Computed values

Formula, Symmetry, Case, Method, Result
MgHgTe2, #31, at 4 GPa, hybrid DFT (HSE06), mean nearest-neighbour distance 2.726 angstrom
YScAl6, #187, -, HISS+SOC, calculated bandgap 0.00 eV
In2CoNiSb2, #160, -, DFT-PBEsol, volume 19.3 Å³ per atom
WMo2, #2, +3% biaxial strain in the (010) plane, EAM (force field), strain energy per atom 40.73 meV per atom; ⟨σ_∥⟩ (tension positive) 13.26 GPa
MgBe2ZnS4, P-42m, -1% biaxial strain in the (001) plane, rSCAN, volume 17.4 Å³ per atom
Ca2SnGeS4, #10, -, hybrid DFT (HSE06), lowest optical phonon frequency at Γ (imaginary shown as negative) -80.85 1/cm
YMgZnAl, F-43m, at 1.5 GPa, DFT-PBEsol, lowest optical phonon frequency at Γ (imaginary shown as negative) 140.6 1/cm
TiPt4, I4/m, -, optPBE-vdW, formation energy per atom -0.61 eV per atom
TiAgNiAl, #216, -, BEEF-vdW, stiffness matrix element C44 67.04 GPa; intraband plasma frequency ω_p (isotropic average) 3.143 eV; direction-averaged ρλ 16.63 10⁻¹⁶ Ω m²; VRH Poisson's ratio 0.377
antifluorite lithia, -, -1% uniaxial strain along [001], PET-MAD-S 1.6 (machine-learned potential), "lattice thermal conductivity at 300 K, averaged over x, y and z 29.19 W m⁻¹ K⁻¹; lattice thermal conductivity perpendicular to the c axis at 300 K 28.78 W m⁻¹ K⁻¹; κ_ph ∥ c at 300 K 30.00 W m⁻¹ K⁻¹; mean κ_lat of the monoisotopic crystal at T = 300 K 30.78 W m⁻¹ K⁻¹"
NbRuSi, #187, -, DFT (r2SCAN), lowest optical phonon frequency at Γ (imaginary shown as negative) 129.1 1/cm
thallium tantalum selenide, #217, -, WC, volume 29.6 Å³ per atom